Computed values

| formula | symmetry | system | theory | remark | result |
|---|---|---|---|---|---|
| amorphous Ga-Zn oxide (Ga:Zn = 1:1) | - | Ga atom (bonded to 4 O; 3.07 Å from the defect) at interstitial H (charge -1; as a hydroxyl; nearest metals Zn at 2.2 Å, Zn at 2.4 Å, Ga at 2.5 Å, Ga at 3.0 Å and Ga at 3.0 Å) | r2SCAN | not checked against measurements; a learned potential made the glass; metals trap two of the electrons; includes a lasting rearrangement of the glass; without the cell's charged background, about 0.2 eV higher per unit of positive charge; with the core hole its sign may differ | initial-state chemical shift of the Ga 1s binding energy from its mean in the defect-free film 0.05 eV; ΔE_B(Ga 1s, initial state) with respect to the same site in the defect-free cell -0.02 eV |
| reaction Ru(chd)(CO)2* → Ru(chd)(CO)* + CO* on Ru(10-11) | - | chd: 1,3-cyclohexadiene | harmonic transition-state theory on optB88-vdW//rev-vdW-DF2 | the same calculation in rev-vdW-DF2 missed its lab check on barriers; an adsorbate's ring lies on the surface, and has nearly left its metal; no saddle was found on the path | log₁₀(k_−1/s⁻¹), reverse step, per site with θ = 1 for each reacting adsorbate, T = 300 °C 7.4 |
| gas-phase protolysis ScCp3 + CH3OH → Sc(CH3O)Cp2 + CpH | - | - | ωB97M-V//ωB97X-D3(BJ) | this method missed its lab check on activation energies | H(TS) − H(separated reactants) at 298 K on the singlet (S = 0) surface -27.2 kJ mol⁻¹ |
| the reaction Ir(C2H4)2(acac)* → Ir(C2H4)(acac)* + C2H4* on Ir(211) precovered with 7.7 CO per nm² | - | 1.82 nm² cell, acac: acetylacetonate | optB88-vdW//rev-vdW-DF2 | the same calculation in rev-vdW-DF2 missed its lab check on clean surfaces' barriers; DFT didn't follow the whole path | activation energy (E_a) relative to the adsorbed reactant state 1.32 eV; energy of the activated complex relative to the reactant in the gas phase 0.18 eV |
| a-InGaZnO4 (cooling rate 3 K/ps) | - | O vacancy with one H 2.5 Å away (charge 0; as H on metal; the missing O was bonded to 3 In; the metals nearest to the vacant site are In at 2.1 Å, In at 2.1 Å, In at 2.2 Å, Zn at 2.9 Å and Ga at 3.5 Å) | HSE06 | not checked against measurements; a learned potential made the glass; it may ionize in a larger cell | energy relative to the average of the two neighboring charge states (positive if this form is never stable) 0.74 eV |
| zircon-type HfSiO4 | - | Fe atom occupying a Hf lattice site, charge 0, spin 3, about C1 symmetry, nucleus: O with 1 Si at 1.62 Å, 1 Hf at 2.10 Å and 1 Fe at 2.12 Å, 2.12 Å from the atom with the most spin, mean of 2 alike | PBEsol on HSE06 geometries | the ground state is unsure; not a gapped ground state in this method | ¹⁷O isotropic hyperfine coupling constant -8.06 MHz; anisotropic part b of the ¹⁷O hyperfine interaction (A∥ = a_iso + 2b) -3.13 MHz; electric quadrupole interaction constant eQV_zz/h of O-17 2.70 MHz; Voronoi spin population of the atom 0.122 electrons |
| the reactant complex of the gas-phase ligand exchange Ti(CH3)Cl3 + AlH(CH3)2 → TiHCl3 + Al(CH3)3 | - | singlet | ωB97X-D3(BJ) | - | Al-C internuclear distance for the bond formed in going from reactants to products 3.90 angstrom; MBO(Al–C) for the bond formed during the reaction 0.00 |
| Co | P6_3/mmc, #194 | S interstitial defect, ferromagnetic, p(S2) = 1 bar, assuming no compound formation | PBEsol on rescaled RPBE geometries | not checked against measurements | common logarithm of the equilibrium S-to-host atom ratio in solid solution at 100 °C -25.5; common logarithm of the equilibrium S-to-host atom ratio in solid solution at 400 °C -16.1; common logarithm of the equilibrium S-to-host atom ratio in solid solution at 800 °C -11.7 |
| (101) surface of α-cristobalite SiO2 with 4.9 F/nm² | - | etch step (*O)2SiF2 + F(g) → (*O)SiF3 + *O• (F• breaking the Si-O back bond, from the Si side; once the site has reacted with 1 HF), 1.63 nm² surface cell | transition-state theory on ωB97M-V//r2SCAN+rVV10 with a CCSD(T) cluster correction | this method missed its lab check on barriers; a barrierless path may exist; a structure isn't fully relaxed; semilocal DFT tends to lower or remove radicals' barriers | log10 of the rate in s⁻¹ at which a free site reacts over the barrier with the gas at 1 Torr, 25 °C -1.6; log10 of the rate in s⁻¹ at which a free site reacts over the barrier with the gas at 1 Torr, 250 °C 0.9; log10 of the rate in s⁻¹ at which a free site reacts over the barrier with the gas at 1 Torr, 600 °C 2.2 |
| initially bare 4H-SiC(11-20) slab + 7.5 O nm⁻² | - | 1.07 nm² surface cell | rev-vdW-DF2//r2SCAN+rVV10 | a rebuilt layer, which a real surface needn't reach; r2SCAN+rVV10 missed its lab check on level shifts | shift of the vacuum level from the unmodified surface, relative to the potential deep in the slab 0.47 eV |
| Si-O bond-breaking step in wet etching of a silylated oxide or low-k film by aqueous HF2⁻ (cluster model Si(OH)3-OSi(CH3)3) | - | microsolvated by 3 extra waters, 1 mol/L etchant, associative route | PBE0-D3(BJ)/SMD//B3LYP-D4 | this method missed its lab check | G(reactant complex) − G(separated reactants) at 25 °C 5.9 kJ mol⁻¹; Gibbs free energy of the first transition state (Si-F bond formation and H transfer) relative to the separated reactants at 25 °C 90.8 kJ mol⁻¹; ΔG(separated reactants → intermediate adduct) at 25 °C 49.3 kJ mol⁻¹; ΔG of the product complex vs. separated reactants (25 °C) 6.6 kJ mol⁻¹ |
| an SnS-type monolayer of GeSe | - | at +4% strain along the zigzag axis with the other axis held, in a form that is relaxed from a start with the two planes slid opposite ways, and the metals close together between the chalcogens, on the polar form's lattice | r2SCAN+rVV10 | not checked against measurements | total energy minus that of the polar form -49.23 meV per 4-atom cell |
| step in which adsorbed cyclo[C(CH3)(SiI3)CHCHCHCH] gives up I to the Si-terminated ZrSi2(021) surface (axes c < a < b), leaving cyclo[C(CH3)(SiI2)CHCHCHCH]* | - | - | r2SCAN+rVV10//rev-vdW-DF2 | the same calculation in rev-vdW-DF2 missed its lab check | activation energy (E_a) relative to the adsorbed reactant state 0.41 eV; energy of the activated complex relative to the reactant in the gas phase -1.00 eV |
| SiH3SiH2SiH2 adsorbed on Si-terminated tetragonal MoSi2(112) precovered with 2.4 (CH3)3CN per nm² | - | surface cell area 1.65 nm² | optB88-vdW//rev-vdW-DF2 | the same calculation in rev-vdW-DF2 missed its lab check on clean surfaces; the clean surface's cell may differ in width | ΔΔE_ads vs. clean surface (positive = weaker binding) 0.55 eV |
| wurtzite ZnO | P63mc | In on Zn's site next to Na on Zn's site, charge 0, Cs symmetry | HSE06 at r2SCAN's lattice | - | mean Na–O distance (defect Na to 4 O neighbours) 2.172 angstrom |
| surface step CH3CH* + O* → CH2CH* + OH* on the (100) face of rhodium | - | - | rev-vdW-DF2 | this method missed its lab check; a lower path, on which other bonds change too, may exist | activation barrier from reactants adsorbed at infinite separation 1.11 eV |